Calculated properties

crystal & case & theory & remark & lower-bound estimate of the decadic logarithm of the uptake-rate ratio of oxidised TiN to SiO$_2$ at 150 °C & lower-bound estimate of the decadic logarithm of the uptake-rate ratio of oxidised TiN to SiO$_2$ at 350 °C & log10(r$_{ox}$-TiN/r_SiO$_2$) upper bound (150 °C) & log10(r$_{ox}$-TiN/r_SiO$_2$) upper bound (350 °C) \\
\hline
TiN(111) bearing a full monolayer of O on the next N sites, one third of them capped with H, vs. amorphous SiO$_2$ at 4.1 OH/nm² & initial uptake of (1-ethyl-1,4-cyclohexadiene)(ethylbenzene)ruthenium with no inhibitor, 10 Pa precursor partial pressure & transition-state theory on r2SCAN+rVV10 (no better than guessing on published processes) & this method missed its lab check on sticking probabilities; first steps on ideal surfaces, not a film's selectivity; one patch of a glass that a learned potential made; the limits are for a further step that takes 1 s or no time; the reference surface relaxed to a lower form; the slab has a lower form; this approach missed its lab check on selectivity; uptake on SiO2 is rough; uptake on oxidised TiN is rough & -8.7 & -7.6 & 4.4 & 0.0 \\